Calculated properties

| Crystal | Case | Functional | Remark | Result |
|---|---|---|---|---|
| diffusion of the Al vacancy along the Σ5 (310)[001] symmetric tilt grain boundary in CsCl-type RuAl | - | DFT (PBEsol) | not checked against measurements; not relaxed in its magnetic state | migration barrier along the easiest direction, referenced to bulk -2.43 eV; migration barrier in the easiest direction minus the bulk's, plus the segregation energy -3.55 eV |
| diffusion of the Si self-interstitial along the (111) twin boundary in MnP-type NiSi | - | RPBE | not checked against measurements; the defect's lowest form includes an antisite, and might come apart | migration barrier along the easiest direction, referenced to bulk 0.43 eV; migration barrier in the easiest direction minus the bulk's, plus the segregation energy -1.31 eV |
| diffusion of the Al interstitial or interstitialcy along the Σ19 (331)[1-10] symmetric tilt grain boundary in diamond-cubic Si | charge +1 | DD-PBE0 | not checked against measurements; no finite-size charge correction; not relaxed in its magnetic state | migration barrier along the easiest direction, referenced to bulk -0.52 eV |
| diffusion of the Si self-interstitial along the coincidence interface of Si-terminated CoSi2(111) with Ta-terminated WC-type TaN(0001) | matched at 7:12 surface cells, rotated by 10.9°, TaN strained by -2.2% and -2.2% | r2SCAN meta-GGA | this method missed its lab check; an idealized interface; may depend on the cell's width; the defect's lowest form includes an antisite, and might come apart | migration barrier along the easiest direction, referenced to bulk -1.14 eV; migration barrier in the easiest direction minus the bulk's, plus the segregation energy -1.88 eV |